Simulation summary

BNi (space group Cmcm), dilute substitutional oxygen impurity at the boron site; r2SCAN meta-GGA; enthalpy of solution at saturation 5.74 eV; volume difference relative to the pure host 5.1 Å³ per solute atom
IrO2 (space group P42/mnm), Pd at infinite dilution; r2SCAN meta-GGA (remark: it replaces Ir); enthalpy of solution at saturation 0.93 eV; volume difference relative to the pure host 0.3 Å³ per solute atom
α-OSn, As at infinite dilution; r2SCAN+rVV10 (remark: it replaces Sn); enthalpy of solution at saturation 2.35 eV; volume difference relative to the pure host -8.8 Å³ per solute atom; maximum binding energy between the solute and a neighbouring vacancy 0.99 eV
NiPdGe (space group P4/nmm), dilute S solute; r2SCAN meta-GGA (remark: it replaces Ge); enthalpy of solution at saturation 0.96 eV; volume difference relative to the pure host 0.4 Å³ per solute atom
AlTi4N3 (space group P63/mmc), dilute O solute on N's site; r2SCAN meta-GGA; enthalpy of solution at saturation 0.05 eV; volume difference relative to the pure host 1.1 Å³ per solute atom
fct FePt, Mo at infinite dilution; r2SCAN meta-GGA (remark: it replaces Fe); enthalpy of solution at saturation 0.27 eV; volume difference relative to the pure host 2.6 Å³ per solute atom; solute magnetic moment -0.9 μB
delta-HfN, P at infinite dilution; r2SCAN meta-GGA (remark: it replaces N); enthalpy of solution at saturation 2.64 eV; volume difference relative to the pure host 12.0 Å³ per solute atom
Mn2Al3 (space group P4132), dilute Fe solute; r2SCAN meta-GGA (remark: it replaces Mn); enthalpy of solution at saturation 0.18 eV; volume difference relative to the pure host -1.6 Å³ per solute atom; solute magnetic moment 2.0 μB
GeSi3Ti4 (space group P21/m), Te at infinite dilution; r2SCAN meta-GGA (remark: it replaces Si); enthalpy of solution at saturation 2.43 eV; volume difference relative to the pure host 11.4 Å³ per solute atom
Al5Rh2 (space group P63/mmc), Si at infinite dilution; r2SCAN meta-GGA (remark: it replaces Al); enthalpy of solution at saturation 0.45 eV; volume difference relative to the pure host -1.3 Å³ per solute atom
Yb5Pb3 (space group P63/mcm), dilute Hf solute; r2SCAN meta-GGA (remark: it replaces Yb); enthalpy of solution at saturation 0.78 eV; volume difference relative to the pure host -17.4 Å³ per solute atom
MgNi3B2 (space group P6422), dilute Si solute; r2SCAN meta-GGA (remark: it replaces B); enthalpy of solution at saturation 1.01 eV; volume difference relative to the pure host 10.4 Å³ per solute atom
Co2B (space group I4/mcm), dilute As solute; r2SCAN meta-GGA (remark: it replaces B); enthalpy of solution at saturation 2.32 eV; volume difference relative to the pure host 10.5 Å³ per solute atom
cubic FeGe, Sn at infinite dilution; r2SCAN meta-GGA (remark: it replaces Ge); enthalpy of solution at saturation 0.81 eV; volume difference relative to the pure host 9.1 Å³ per solute atom
GaHfRh (space group P-62m), Si at infinite dilution; r2SCAN meta-GGA (remark: it replaces Ga); enthalpy of solution at saturation 0.32 eV; volume difference relative to the pure host -1.9 Å³ per solute atom
gamma-AlTi, Au at infinite dilution; r2SCAN meta-GGA (remark: it replaces Al); enthalpy of solution at saturation 0.14 eV; volume difference relative to the pure host 1.2 Å³ per solute atom
BCoMo (space group Pnma), Mn at infinite dilution; r2SCAN meta-GGA (remark: it replaces Mo); enthalpy of solution at saturation 0.73 eV; volume difference relative to the pure host -1.9 Å³ per solute atom; solute magnetic moment 2.9 μB
Ge3Ti5 (space group P63/mcm), Ga at infinite dilution; r2SCAN meta-GGA (remark: it replaces Ge); enthalpy of solution at saturation -0.04 eV; volume difference relative to the pure host 0.6 Å³ per solute atom
B2 AuSc, Si at infinite dilution; r2SCAN meta-GGA (remark: it replaces Au); enthalpy of solution at saturation 0.51 eV; volume difference relative to the pure host -2.2 Å³ per solute atom
Si11Y8 (space group Imm2), Zn at infinite dilution; r2SCAN meta-GGA (remark: it replaces Si); enthalpy of solution at saturation 0.09 eV; volume difference relative to the pure host 4.8 Å³ per solute atom
MoN (space group P63/mmc), Si at infinite dilution; r2SCAN meta-GGA (remark: it replaces Mo); enthalpy of solution at saturation 3.65 eV; volume difference relative to the pure host -3.6 Å³ per solute atom
FeSi2 (space group P4/mmm), dilute Hf solute; r2SCAN meta-GGA (remark: it replaces Si); enthalpy of solution at saturation 2.52 eV; volume difference relative to the pure host 11.6 Å³ per solute atom
Pd8Te (space group I4/mmm), dilute V solute; r2SCAN meta-GGA (remark: it replaces Te); enthalpy of solution at saturation 0.13 eV; volume difference relative to the pure host -7.6 Å³ per solute atom; solute magnetic moment 1.6 μB
N2NbTi (space group P4/mmm), Ba at infinite dilution; r2SCAN meta-GGA (remark: it replaces Ti); enthalpy of solution at saturation 4.97 eV; volume difference relative to the pure host 17.2 Å³ per solute atom